compound & space group & case & theory & result \\
\hline
SnGeSiS6 & Cc & -2% biaxial strain in the (001) plane & HSE06@PBE & calculated band gap 2.75 eV \\
hexagonal ordered Ge0.5Si0.5O2 & P6_3, hexagonal & under biaxial strain of -1.5% in the (0001) plane, other dimensions fixed & DFT (PBE) & hole mass (harmonic mean over directions) 2.147 m_e; energy relative to the unstrained cell 2.144 meV/atom; mean in-plane stress, positive in tension -1.263 GPa \\